Simulation summary

We ran r2SCAN+rVV10 on an MFM capacitor of tetragonal (P4mm) PbZr0.5Ti0.5O3 (001) with its TiC(001) top and bottom electrodes shorted (16 cation planes thick, ending in (Zr,Ti)O2 below and PbO above, ordered alloy, rock-salt TiC strained to fit the film, abrupt single-domain model, polarized toward the top interface, at the interface that the polarization points toward) (remark: not checked against measurements; the electrode is strained by up to 7.7%) and found that its areal number density of film O to electrode Ti contacts is 3.1 per nm², its shortest distance from a film oxygen atom to an electrode titanium atom is 2.05 angstrom, its average O(film)–Ti(electrode) bond length is 2.05 angstrom, its areal number density of film Pb to electrode C contacts is 6.3 per nm², its shortest distance from a film lead atom to an electrode carbon atom is 2.65 angstrom and its average Pb(film)–C(electrode) bond length is 2.65 angstrom.
We ran r2SCAN+rVV10 on a shorted metal-ferroelectric-metal structure of Pca2_1 ZrO2(001) with Ti-terminated TiN(111) as top and bottom electrodes (8 cation planes thick, rock-salt TiN strained to fit the film, abrupt single-domain model, polarization counted from cubic fluorite, with 1/2 O added for each outermost cation at its top interface, polarized away from the top interface, at the interface that the polarization points away from) (remark: not checked against measurements) and found that its areal number density of film O to electrode Ti contacts is 33.8 per nm², its shortest distance from a film oxygen atom to an electrode titanium atom is 2.07 angstrom, its average O(film)–Ti(electrode) bond length is 2.17 angstrom, its areal number density of film Zr to electrode Ti contacts is 23.8 per nm², its shortest distance from a film zirconium atom to an electrode titanium atom is 2.99 angstrom and its average Zr(film)–Ti(electrode) bond length is 3.44 angstrom.